DFT results

* tetragonal ZrTi2Ga4 (No. 139), (112) facet: r2SCAN meta-GGA surface energy σ 1.6 J/m²